Computed values

HSE06 gives ZnCdO2 (space group I-42d) (external pressure of 12 GPa) a theoretical band gap of 1.5 eV. HISS gives SrMgZnAl2 (space group I-4m2) (in the SrMgZnGa2 lattice) a theoretical band gap of 0.0 eV. DD-r2SCANH+SOC gives BaSnN2 (space group I-42d) a theoretical band gap of 2.9 eV. evGW0@r2SCAN predicts that Al6P2AsSb3 (space group P3m1) has a theoretical band gap of 1.2 eV.